Calculated properties

H loss from cyclo[CH2CH2CH2CH2CHCH]* to the surface, giving cyclo[CH2CH2CH2CHCHCH]* + H*, on Ru(10-11) by rev-vdW-DF2 (remark: not checked against measurements) -> reaction energy with each species adsorbed separately -0.55 eV
Mo(C2H5)F4* → MoF4* + C2H5* on Mo(110) by r2SCAN+rVV10//rev-vdW-DF2 (remark: this method puts whole depositions too far uphill) -> reaction energy with each species adsorbed separately -0.84 eV